Computed values

Crystal, Symmetry, System, Functional, Result, experiment
wurtz-stannite Cu2CdSiS4, -, -, GGA-PBEsol, strong-absorption onset (α = 10 μm⁻¹) 2.673 eV; optical reflectivity at a wavelength of 589 nm 27.53 %; n at 589 nm 3.197; imaginary part of the refractive index at 589 nm 0.172; n at 193 nm 2.321; imaginary part of the refractive index at 193 nm 1.770, -
ordered Mg0.5Hg0.25Cd0.25Te, P3m1, on the lattice of Mg2HgZnTe4, r²SCAN, strong-absorption onset (α = 10 μm⁻¹) 2.663 eV; optical reflectivity at a wavelength of 589 nm 23.39 %; n at 589 nm 2.856; imaginary part of the refractive index at 589 nm 0.211; n at 193 nm 1.705; imaginary part of the refractive index at 193 nm 2.322, -
C2H3AuClN, P21/m, -, rev-vdW-DF2, strong-absorption onset (α = 10 μm⁻¹) 3.623 eV; optical reflectivity at a wavelength of 589 nm 12.39 %; n at 589 nm 2.087; imaginary part of the refractive index at 589 nm 0.000; n at 193 nm 1.732; imaginary part of the refractive index at 193 nm 0.549, -
ordered Mg0.5Hg0.25Zn0.25S, Cm, +3% biaxial strain in the (010) plane, WC, strong-absorption onset (α = 10 μm⁻¹) 2.491 eV; optical reflectivity at a wavelength of 589 nm 21.57 %; n at 589 nm 2.682; imaginary part of the refractive index at 589 nm 0.347; n at 193 nm 2.246; imaginary part of the refractive index at 193 nm 1.440, -
RbCO, I4/mmm, -, HSE03, strong-absorption onset (α = 10 μm⁻¹) 5.318 eV; optical reflectivity at a wavelength of 589 nm 7.310 %; n at 589 nm 1.741; imaginary part of the refractive index at 589 nm 0.000; n at 193 nm 1.785; imaginary part of the refractive index at 193 nm 0.535, -
PbGe2Br6, C2/m, -, rev-vdW-DF2, strong-absorption onset (α = 10 μm⁻¹) 3.114 eV; optical reflectivity at a wavelength of 589 nm 22.83 %; n at 589 nm 2.830; imaginary part of the refractive index at 589 nm 0.001; n at 193 nm 0.568; imaginary part of the refractive index at 193 nm 1.921, -
K3CrO4, I-42m, -, r²SCAN, strong-absorption onset (α = 10 μm⁻¹) 2.990 eV; optical reflectivity at a wavelength of 589 nm 9.882 %; n at 589 nm 1.903; imaginary part of the refractive index at 589 nm 0.137; n at 193 nm 2.047; imaginary part of the refractive index at 193 nm 1.094, -
Li2CuSbS4, Pc, "+2% biaxial strain in the (001) plane, other dimensions held", Hartree-Fock, strong-absorption onset (α = 10 μm⁻¹) 9.064 eV; optical reflectivity at a wavelength of 589 nm 8.330 %; n at 589 nm 1.811; imaginary part of the refractive index at 589 nm 0.000; n at 193 nm 1.988; imaginary part of the refractive index at 193 nm 0.000, -
åkermanite (Ca2MgSi2O7), -, -, GGA-PBEsol, strong-absorption onset (α = 10 μm⁻¹) 5.789 eV; optical reflectivity at a wavelength of 589 nm 7.750 %; n at 589 nm 1.772; imaginary part of the refractive index at 589 nm 0.000; n at 193 nm 2.201; imaginary part of the refractive index at 193 nm 0.222, "refractive index = 1.633 (akermanite, single crystal, at 589 nm, single listed index)"
M'-type LuTaO4, -, -0.75% biaxial strain in the (010) plane, r²SCAN, strong-absorption onset (α = 10 μm⁻¹) 5.086 eV; optical reflectivity at a wavelength of 589 nm 14.06 %; n at 589 nm 2.200; imaginary part of the refractive index at 589 nm 0.000; n at 193 nm 2.511; imaginary part of the refractive index at 193 nm 0.947, -
SiSe2, Ibam, -, LDA, strong-absorption onset (α = 10 μm⁻¹) 3.133 eV; optical reflectivity at a wavelength of 589 nm 20.02 %; n at 589 nm 2.619; imaginary part of the refractive index at 589 nm 0.002; n at 193 nm 2.242; imaginary part of the refractive index at 193 nm 1.881, -
HfGeO4, C2/m, on the lattice of TiGeO4, r²SCAN, strong-absorption onset (α = 10 μm⁻¹) 5.436 eV; optical reflectivity at a wavelength of 589 nm 10.93 %; n at 589 nm 1.988; imaginary part of the refractive index at 589 nm 0.000; n at 193 nm 2.469; imaginary part of the refractive index at 193 nm 0.372, -
zircon-type LuPO4, I41/amd, -, GGA-PBEsol, strong-absorption onset (α = 10 μm⁻¹) 6.663 eV; optical reflectivity at a wavelength of 589 nm 9.714 %; n at 589 nm 1.906; imaginary part of the refractive index at 589 nm 0.000; n at 193 nm 2.463; imaginary part of the refractive index at 193 nm 0.006, "refractive index = 1.855 (at 589 nm, along c)"
Na3Ag3Bi2, R-3m, -, GGA-PBEsol, strong-absorption onset (α = 10 μm⁻¹) 0.930 eV, -
ordered GeTe0.5S1.5, C2, -1% uniaxial strain along [010], GGA-PBEsol, strong-absorption onset (α = 10 μm⁻¹) 2.007 eV; optical reflectivity at a wavelength of 589 nm 34.40 %; n at 589 nm 3.712; imaginary part of the refractive index at 589 nm 0.655; n at 193 nm 1.937; imaginary part of the refractive index at 193 nm 1.914, -
AgGaSeSO8, C2/m, C2/m order with 0% unlike pairs, r²SCAN, strong-absorption onset (α = 10 μm⁻¹) 5.140 eV; optical reflectivity at a wavelength of 589 nm 8.768 %; n at 589 nm 1.841; imaginary part of the refractive index at 589 nm 0.000; n at 193 nm 2.019; imaginary part of the refractive index at 193 nm 0.392, -
LaSeH, P-6m2, on the lattice of LuSeH, BEEF-vdW, strong-absorption onset (α = 10 μm⁻¹) 3.013 eV; optical reflectivity at a wavelength of 589 nm 28.59 %; n at 589 nm 3.298; imaginary part of the refractive index at 589 nm 0.004; n at 193 nm 2.932; imaginary part of the refractive index at 193 nm 1.547, -
ordered Ba0.5Sr0.5PO3, Cm, -, GGA-PBEsol, strong-absorption onset (α = 10 μm⁻¹) 1.581 eV; optical reflectivity at a wavelength of 589 nm 23.31 %; n at 589 nm 1.478; imaginary part of the refractive index at 589 nm 1.253; n at 193 nm 2.041; imaginary part of the refractive index at 193 nm 0.358, -
Li3LaAs2, P-3m1, -, HSE, strong-absorption onset (α = 10 μm⁻¹) 1.630 eV; optical reflectivity at a wavelength of 589 nm 35.36 %; n at 589 nm 3.680; imaginary part of the refractive index at 589 nm 0.933; n at 193 nm 1.630; imaginary part of the refractive index at 193 nm 2.313, -
SnV2O6, C2/c, on the lattice of SnNb2O6, GGA-PBEsol, strong-absorption onset (α = 10 μm⁻¹) 1.411 eV; optical reflectivity at a wavelength of 589 nm 28.33 %; n at 589 nm 3.107; imaginary part of the refractive index at 589 nm 0.689; n at 193 nm 1.868; imaginary part of the refractive index at 193 nm 1.768, -
ordered PbZnSe0.5Te1.5, P-4m2, on the lattice of Cd2Zn2SeTe3, GW (G₀W₀@HSE06), strong-absorption onset (α = 10 μm⁻¹) 2.151 eV; optical reflectivity at a wavelength of 589 nm 34.44 %; n at 589 nm 3.799; imaginary part of the refractive index at 589 nm 0.385; n at 193 nm 1.641; imaginary part of the refractive index at 193 nm 2.534, -
CaSn2S3, P-3m1, at 3 GPa, GGA-PBEsol, strong-absorption onset (α = 10 μm⁻¹) 1.716 eV; optical reflectivity at a wavelength of 589 nm 42.40 %; n at 589 nm 4.561; imaginary part of the refractive index at 589 nm 0.866; n at 193 nm 1.075; imaginary part of the refractive index at 193 nm 2.021, -
ordered Sr0.25Ca0.75Po, Pm-3m, +1.5% biaxial strain in the (110) plane, HSEsol, strong-absorption onset (α = 10 μm⁻¹) 3.035 eV; optical reflectivity at a wavelength of 589 nm 22.81 %; n at 589 nm 2.828; imaginary part of the refractive index at 589 nm 0.000; n at 193 nm 1.683; imaginary part of the refractive index at 193 nm 2.429, -
ordered GdTa0.5Nb0.5O4, P2, -, HSE, strong-absorption onset (α = 10 μm⁻¹) 5.928 eV; optical reflectivity at a wavelength of 589 nm 13.64 %; n at 589 nm 2.171; imaginary part of the refractive index at 589 nm 0.000; n at 193 nm 2.969; imaginary part of the refractive index at 193 nm 0.626, -